Simulation summary

1. CsLaIn2I6 (space group R3): r²SCAN volume per atom 52 A^3/atom
2. strontium bromide iodide (space group Pnma, orthorhombic): PET-OMat-S (machine-learned potential) volume per atom 35 A^3/atom
3. BaMgAuGa2 (space group Imm2): PET-OMat-S (machine-learned potential) volume per atom 24 A^3/atom
4. barium strontium tin nitride BaSr2SnN (space group P4/mmm, tetragonal): HSE06 volume per atom 30 A^3/atom
5. scandium sesquisulfide (space group R-3c, rhombohedral): LDA volume per atom 20 A^3/atom
6. Pb4ZnS4Se (space group R3m): PBEsol volume per atom 31 A^3/atom
7. calcium metavanadate (space group C2/m, monoclinic): HSE06 volume per atom 15 A^3/atom
8. barium strontium aluminum oxide Ba2SrAl2O6 (space group C2/m, monoclinic): r²SCAN volume per atom 17 A^3/atom
9. Ti-W-Pt-Al compound TiWPtAl3 (space group Amm2, orthorhombic): r²SCAN volume per atom 15 A^3/atom
10. mercury zinc selenide Hg2ZnSe3 (space group P3m1, trigonal), at 8 GPa: r²SCAN volume per atom 24 A^3/atom
11. Ti3GeO8 (space group C2/m): PBEsol volume per atom 10 A^3/atom
12. Nb4GaC2P (space group P-6m2): optB88-vdW volume per atom 14 A^3/atom